Calculated properties

- Rh(EtCp)(cod) adsorbed on Rh(211) precovered with 7.3 CO per nm², 1.78 nm² cell, cod: 1,5-cyclooctadiene: rev-vdW-DF2 shortest bond from adsorbate Rh to surface Rh 2.74 Å, shortest bond from adsorbate C to surface Rh 2.17 Å, longest C-C bond length within the adsorbate 1.55 Å, longest Rh-C bond length within the adsorbate 2.49 Å